When an In atom (bonded to 5 O at 2.08 to 2.17 Å; 5.2 Å from the defect's centre; 1.2 Å into the amorphous InGaZnO4 from the interface) at an O vacancy with added H (charge +3; 2.4 Å into the amorphous InGaZnO4 from the interface) in a stack of model 2 of the amorphous SiO$_2$/amorphous InGaZnO$_4$ heterostructure is calculated with r2SCAN ΔSCF on HSE06 geometries (remark: atoms' shifts narrowly missed their lab check; one small model of the interface; includes a wider rearrangement of the stack; an unsure alignment; atoms move off their sites; the passivant doesn't stay bonded at the defect), the In 3d core-level shift relative to the same atom in the defect-free structure is 0.30 eV.
When an In atom (with a share of the trapped electrons; neighbours O at 2.13, 2.19, 2.21 and 2.39 Å; nearest metal Ga at 2.86 Å; 1.9 Å from the defect) at an O vacancy (charge 0; the missing O was bonded to 2 In and 1 Ga; nearest metals Ga at 1.6 Å, In at 1.9 Å, In at 2.6 Å, Ga at 3.1 Å and In at 3.6 Å) in non-crystalline In-Ga oxide of metal composition In:Ga = 2:1 is calculated with LAK ΔSCF on r2SCAN geometries (remark: not checked against measurements; a learned potential made the glass), the In 3d BE shift vs. mean In BE of the defect-free film is -0.14 eV.
We ran r2SCAN ΔSCF on an In atom (with a share of the trapped electrons; neighbours O at 2.11, 2.18, 2.21 and 2.37 Å; nearest metal In at 2.88 Å; 5.15 Å from the defect) at interstitial H (charge -1; as a hydroxyl; nearest metals Zn at 2.4 Å, Zn at 2.6 Å, Ga at 2.7 Å, In at 2.7 Å and In at 3.0 Å) in a-In–Ga–Zn–O with cation ratio In:Ga:Zn = 3:2:1 (remark: not checked against measurements; a learned potential made the glass; metals trap two of the electrons, and in HSE06 such forms are almost never as stable as charge +1; includes a lasting rearrangement of the glass; without the cell's charged background, about 0.2 eV higher per unit of positive charge) and found that its In 3d BE shift vs. mean In BE of the defect-free film is -0.09 eV.
We ran HSE06 ΔSCF on r2SCAN geometries on an In atom (with a share of the trapped electrons; neighbours O at 2.16, 2.18, 2.25, 2.44 and 2.52 Å; nearest metal In at 3.24 Å; 2.05 Å from the defect) at an O vacancy (charge 0; the missing O was bonded to 4 In; nearest metals In at 1.8 Å, In at 2.0 Å, In at 2.4 Å, In at 2.6 Å and In at 3.3 Å) in non-crystalline In-Ga oxide of metal composition In:Ga = 3:1 (remark: not checked against measurements; a learned potential made the glass; it may ionize in a larger cell) and found that its In 3d BE shift vs. mean In BE of the defect-free film is -0.13 eV.
We ran HSE06 ΔSCF on r2SCAN geometries on an In atom (with a share of the trapped electrons; neighbours O at 2.16, 2.21, 2.25 and 2.43 Å; nearest metal Ga at 2.73 Å; 2.66 Å from the defect) at interstitial H (charge -1; as a hydroxyl; nearest metals Ga at 2.6 Å, In at 2.7 Å, In at 2.7 Å, Zn at 2.8 Å and Zn at 2.8 Å) in a-In–Ga–Zn–O with cation ratio In:Ga:Zn = 3:1:2 (remark: not checked against measurements; a learned potential made the glass; metals trap two of the electrons, and in HSE06 such forms are almost never as stable as charge +1; includes a lasting rearrangement of the glass; without the cell's charged background, about 0.2 eV higher per unit of positive charge) and found that its In 3d BE shift vs. mean In BE of the defect-free film is -0.08 eV.
We ran r2SCAN ΔSCF on an In atom (with a share of the trapped electrons; neighbours O at 2.17, 2.17, 2.18 and 2.34 Å; nearest metal In at 2.80 Å; 4.26 Å from the defect) at an O vacancy holding one H (charge -1; as H on metal; the missing O was bonded to 3 In and 1 Ga; nearest metals Ga at 2.0 Å, In at 2.3 Å, In at 2.3 Å, In at 2.4 Å and Ga at 2.8 Å) in a-In–Ga–Zn–O with cation ratio In:Ga:Zn = 2:3:1 (remark: not checked against measurements; a learned potential made the glass; it may ionize in a larger cell; metals trap two of the electrons, and in HSE06 such forms are almost never as stable as charge +1; includes a lasting rearrangement of the glass; without the cell's charged background, about 0.2 eV higher per unit of positive charge) and found that its In 3d BE shift vs. mean In BE of the defect-free film is -0.63 eV.
When a metal with a share of the trapped electrons at an O vacancy (charge 0) in a-In–Ga–Zn–O with cation ratio In:Ga:Zn = 1:2:1 is calculated with r2SCAN ΔSCF (remark: not checked against measurements; a learned potential made the glass; some sites include a lasting rearrangement of the glass), the mean In 3d core-level binding-energy shift over the 4 sites bonded to 5 O (relative to the In mean in the defect-free film) is -0.53 eV, the site-averaged Zn 2p CLS (5 Zn sites, site BE minus mean Zn BE in the defect-free film) is -0.02 eV, the ΔE$_B$(Zn 2p) relative to the Zn average in the defect-free film (minimum of 5 Zn sites) is -0.46 eV, the Zn 2p core-level binding energy shift relative to the Zn average in the defect-free film (maximum over 5 sites where the atom is Zn) is 0.36 eV and the 1-standard-deviation spread of the Zn 2p XPS chemical shift over the 5 sites at which that atom is zinc is 0.34 eV.
When an In atom (neighbours O at 2.13, 2.16, 2.20, 2.25 and 2.28 Å; H at 1.78 Å; nearest metal In at 3.21 Å; 1.78 Å from the defect) at an O vacancy holding two H (charge 0; as two H on metals; the missing O was bonded to 3 In; nearest metals In at 2.1 Å, In at 2.2 Å, In at 2.2 Å, In at 3.0 Å and In at 3.4 Å) in a-In–Ga–Zn–O with cation ratio In:Ga:Zn = 4:1:1 is calculated with LAK ΔSCF on r2SCAN geometries (remark: not checked against measurements; a learned potential made the glass), the In 3d BE shift vs. mean In BE of the defect-free film is -0.12 eV.
We ran LAK ΔSCF on r2SCAN geometries on an In atom (with a share of the trapped electrons; neighbours O at 2.05, 2.10 and 2.13 Å; nearest metal In at 2.75 Å; 1.56 Å from the defect) at an O vacancy with one H 2.5 Å away (charge -1; as H on metal; the missing O was bonded to 3 In; the metals nearest to the vacant site are In at 1.6 Å, In at 1.9 Å, In at 2.2 Å, Ga at 3.2 Å and In at 3.5 Å) in non-crystalline In-Ga oxide of metal composition In:Ga = 1:1 (remark: not checked against measurements; a learned potential made the glass; metals trap two of the electrons, and in HSE06 such forms are almost never as stable as charge +1; without the cell's charged background, about 0.2 eV higher per unit of positive charge) and found that its In 3d BE shift vs. mean In BE of the defect-free film is -0.58 eV.
When an In atom (with a share of the trapped electrons; neighbours O at 2.11, 2.13, 2.14 and 2.39 Å; nearest metal Ga at 3.00 Å; 1.9 Å from the defect) at an O vacancy (charge 0; the missing O was bonded to 2 In and 2 Ga; nearest metals In at 1.9 Å, Ga at 2.1 Å, Ga at 2.2 Å, In at 2.4 Å and Zn at 2.9 Å) in a-In–Ga–Zn–O with cation ratio In:Ga:Zn = 2:1:2 is calculated with HSE06 ΔSCF on r2SCAN geometries (remark: not checked against measurements; a learned potential made the glass; it may ionize in a larger cell), the In 3d BE shift vs. mean In BE of the defect-free film is -1.06 eV.
We ran PBEsol ΔSCF on r2SCAN geometries on scandium at the gallium position next to indium at the gallium position ($\mathrm{Sc_{Ga}}$–$\mathrm{In_{Ga}}$) in GaN (charge 0, atom: In with 4 N at 2.10 to 2.11 Å, part of the defect) (remark: such values missed their lab check, which had only other elements) and found that its In 3d BE shift referenced to the indium-on-gallium defect with charge 0 is 0.01 eV.
We ran HSE06 ΔSCF on r2SCAN geometries on the metal atom (of those within 4 Å) whose 1s level changes most at interstitial H (charge +1) in amorphous form of In$_2$O$_3$ (remark: not checked against measurements; a learned potential made the glass; without the cell's charged background, about 0.2 eV higher per unit of positive charge; some sites aren't minima in HSE06; some sites include a lasting rearrangement of the glass) and found that its site-averaged In 3d CLS (29 In sites, site BE minus mean In BE in the defect-free film) is 0.28 eV, its ΔE$_B$(In 3d) relative to the In average in the defect-free film (minimum of 29 In sites) is -0.14 eV, its In 3d core-level binding energy shift relative to the In average in the defect-free film (maximum over 29 sites where the atom is In) is 0.93 eV, its mean In 3d core-level binding-energy shift over the 13 sites bonded to 5 O (relative to the In mean in the defect-free film) is 0.31 eV and its mean In 3d core-level binding-energy shift over the 14 sites bonded to 6 O (relative to the In mean in the defect-free film) is 0.20 eV.
When an In atom (with a share of the trapped electrons; neighbours O at 2.13, 2.14 and 2.15 Å; nearest metal Zn at 2.50 Å; 3.14 Å from the defect) at interstitial H (charge -1; as a hydroxyl; nearest metals Zn at 2.5 Å, Zn at 2.6 Å, Zn at 2.6 Å, Zn at 2.7 Å and In at 2.7 Å) in non-crystalline In-Zn oxide of metal composition In:Zn = 1:5 is calculated with HSE06 ΔSCF on r2SCAN geometries (remark: not checked against measurements; a learned potential made the glass; it may ionize in a larger cell; metals trap two of the electrons, and in HSE06 such forms are almost never as stable as charge +1; includes a lasting rearrangement of the glass; without the cell's charged background, about 0.2 eV higher per unit of positive charge), the In 3d BE shift vs. mean In BE of the defect-free film is -0.45 eV.
When an In atom (bonded to 3 O at 2.30 to 2.34 Å; 2.8 Å from the defect's centre; 0.1 Å into the amorphous InGaZnO4 from the interface) at an O vacancy (charge 0; 1.9 Å into the amorphous HfO2 from the interface) in a stack of a-HfO$_2$/a-InGaZnO$_4$ stack is calculated with r2SCAN ΔSCF on HSE06 geometries (remark: atoms' shifts narrowly missed their lab check; one small model of the interface; includes a wider rearrangement of the stack; atoms move off their sites; the carrier is trapped on other atoms nearby), the core-level shift (CLS) of In 3d from its mean binding energy inside the pristine (defect-free) amorphous InGaZnO$_4$ is -0.87 eV.
We ran LAK ΔSCF on r2SCAN geometries on an In atom (neighbours O at 2.03, 2.08, 2.14 and 2.51 Å; H at 1.78 Å; nearest metal Zn at 2.94 Å; 1.78 Å from the defect) at an O vacancy holding one H (charge +1; as H on metal; the missing O was bonded to 3 In; nearest metals In at 2.0 Å, In at 2.3 Å, In at 3.4 Å, In at 3.6 Å and In at 3.8 Å) in non-crystalline In-Zn oxide of metal composition In:Zn = 2:1 (remark: not checked against measurements; a learned potential made the glass; without the cell's charged background, about 0.2 eV higher per unit of positive charge) and found that its In 3d BE shift vs. mean In BE of the defect-free film is 0.30 eV.
When an In atom (with a share of the trapped electrons; neighbours O at 2.03, 2.14 and 2.19 Å; nearest metal Ga at 2.53 Å; 3.4 Å from the defect) at interstitial H (charge -1; as a hydroxyl; nearest metals Ga at 2.5 Å, Ga at 2.7 Å, In at 2.7 Å, In at 2.7 Å and Zn at 2.8 Å) in a-In–Ga–Zn–O with cation ratio In:Ga:Zn = 1:4:1 is calculated with HSE06 ΔSCF on r2SCAN geometries (remark: not checked against measurements; a learned potential made the glass; metals trap two of the electrons, and in HSE06 such forms are almost never as stable as charge +1; includes a lasting rearrangement of the glass; without the cell's charged background, about 0.2 eV higher per unit of positive charge), the In 3d BE shift vs. mean In BE of the defect-free film is -0.28 eV.
We ran LAK ΔSCF on r2SCAN geometries on an In atom (with a share of the trapped electrons; neighbours O at 2.16, 2.19, 2.22 and 2.28 Å; nearest metal In at 2.95 Å; 2.94 Å from the defect) at interstitial H (charge -1; as a hydroxyl; nearest metals In at 2.4 Å, In at 2.5 Å, In at 2.7 Å, In at 2.9 Å and Ga at 3.2 Å) in a-In–Ga–Zn–O with cation ratio In:Ga:Zn = 10:1:1 (remark: not checked against measurements; a learned potential made the glass; it may ionize in a larger cell; metals trap two of the electrons, and in HSE06 such forms are almost never as stable as charge +1; includes a lasting rearrangement of the glass; without the cell's charged background, about 0.2 eV higher per unit of positive charge) and found that its In 3d BE shift vs. mean In BE of the defect-free film is -0.47 eV.
We ran r2SCAN ΔSCF on an In atom (with a share of the trapped electrons; neighbours O at 2.12, 2.17, 2.27 and 2.31 Å; nearest metal Zn at 2.85 Å; 1.68 Å from the defect) at an O vacancy (charge 0; the missing O was bonded to 1 In and 3 Zn; nearest metals In at 1.7 Å, Zn at 1.8 Å, Zn at 2.1 Å, Zn at 2.5 Å and In at 3.3 Å) in non-crystalline In-Zn oxide of metal composition In:Zn = 1:3 (remark: not checked against measurements; a learned potential made the glass; it may ionize in a larger cell) and found that its In 3d BE shift vs. mean In BE of the defect-free film is -0.82 eV.
When an In atom (neighbours O at 2.04, 2.07, 2.14, 2.18 and 2.38 Å; nearest metal Ga at 2.91 Å; 3.25 Å from the defect) at an O vacancy (charge +2; the missing O was bonded to 1 In and 2 Ga; nearest metals Ga at 2.1 Å, Ga at 2.4 Å, Ga at 2.8 Å, In at 3.2 Å and Ga at 3.4 Å) in non-crystalline In-Ga oxide of metal composition In:Ga = 1:2 is calculated with HSE06 ΔSCF on r2SCAN geometries (remark: not checked against measurements; a learned potential made the glass; includes a lasting rearrangement of the glass; without the cell's charged background, about 0.2 eV higher per unit of positive charge), the In 3d BE shift vs. mean In BE of the defect-free film is 0.43 eV.
We ran r2SCAN ΔSCF on an In atom (neighbours O at 2.09, 2.15, 2.18, 2.20, 2.23 and 2.30 Å; nearest metal Ga at 3.01 Å; 2.77 Å from the defect) at interstitial H (charge +1; as a hydroxyl; nearest metals Ga at 2.5 Å, Ga at 2.5 Å, In at 2.8 Å, In at 2.8 Å and Ga at 3.2 Å) in amorphous form of InGaZnO$_4$ (remark: not checked against measurements; a learned potential made the glass; includes a lasting rearrangement of the glass; without the cell's charged background, about 0.2 eV higher per unit of positive charge) and found that its In 3d BE shift vs. mean In BE of the defect-free film is -0.16 eV.
When an In atom (neighbours O at 2.13, 2.15, 2.16, 2.18, 2.25 and 2.26 Å; nearest metal In at 3.20 Å; 2.8 Å from the defect) at interstitial H (charge +1; as a hydroxyl; nearest metals In at 2.6 Å, In at 2.7 Å, In at 2.8 Å, In at 2.9 Å and In at 3.0 Å) in amorphous In-Zn oxide (In:Zn = 5:1) is calculated with HSE06 ΔSCF on r2SCAN geometries (remark: not checked against measurements; a learned potential made the glass; without the cell's charged background, about 0.2 eV higher per unit of positive charge), the In 3d BE shift vs. mean In BE of the defect-free film is 0.04 eV.
We ran HSE06 ΔSCF on r2SCAN geometries on the nearest metal to an H on metal at an O vacancy holding one H (charge +1) in amorphous In-Zn oxide (In:Zn = 1:1) (remark: not checked against measurements; a learned potential made the glass; without the cell's charged background, about 0.2 eV higher per unit of positive charge; some sites include a lasting rearrangement of the glass) and found that its site-averaged In 3d CLS (7 In sites, site BE minus mean In BE in the defect-free film) is 0.12 eV, its ΔE$_B$(In 3d) relative to the In average in the defect-free film (minimum of 7 In sites) is -0.16 eV, its In 3d core-level binding energy shift relative to the In average in the defect-free film (maximum over 7 sites where the atom is In) is 0.65 eV, its In 3d core-level binding energy shift relative to the In average in the defect-free film, averaged over the 4 sites bonded to 4 O and 1 H is 0.30 eV and its In 3d core-level binding energy shift relative to the In average in the defect-free film, averaged over the 3 sites bonded to 5 O and 1 H is -0.11 eV.
When the nearest metal to an H on metal at an O vacancy holding two H (charge 0) in a-In–Ga–Zn–O with cation ratio In:Ga:Zn = 2:1:3 is calculated with HSE06 ΔSCF on r2SCAN geometries (remark: not checked against measurements; a learned potential made the glass), the site-averaged In 3d CLS (7 In sites, site BE minus mean In BE in the defect-free film) is 0.00 eV, the ΔE$_B$(In 3d) relative to the In average in the defect-free film (minimum of 7 In sites) is -0.34 eV, the In 3d core-level binding energy shift relative to the In average in the defect-free film (maximum over 7 sites where the atom is In) is 0.27 eV, the 1-standard-deviation spread of the In 3d XPS chemical shift over the 7 sites at which that atom is indium is 0.19 eV, the In 3d core-level binding energy shift relative to the In average in the defect-free film, averaged over the 3 sites bonded to 4 O and 1 H is 0.08 eV and the In 3d core-level binding energy shift relative to the In average in the defect-free film, averaged over the 4 sites bonded to 5 O and 1 H is -0.07 eV.
When In on Hf's site next to S on O's site in monoclinic HfO2 (P21/c) (charge +3, on the O site with 4 Hf at 2.14 to 2.25 Å, atom: In with 6 O at 2.04 to 2.46 Å and 1 S at 2.59 Å, part of the defect) is calculated with HSE06 ΔSCF on r2SCAN geometries (remark: such values missed their lab check, which had only other elements), the In 3d BE shift referenced to the indium-on-hafnium defect with charge -1 is 0.92 eV.